DFT results

## KCl<sub>3</sub> [R-3m, rhombohedral]
DFT-HSE06 results
highest Γ-point phonon frequency of the simulation cell: 285.8 cm-1

## FeSeS [Pmn2<sub>1</sub>, orthorhombic]
revTPSS results
hole effective mass (harmonic mean over directions): 0.726 m_e

## Pb<sub>3</sub>Sn<sub>2</sub>ZnTe<sub>6</sub> [C2/m, monoclinic]
DFT-PBEsol results
VRH Poisson's ratio: 0.286
isotropic aggregate V<sub>P</sub>: 3.144 km/s
aggregate shear-wave velocity V<sub>S</sub>: 1.720 km/s
θ<sub>D</sub>^el: 182.2 K

## SrAuP [P-6m2]
optB88-vdW results
formation energy from the elements: -1.02 eV per atom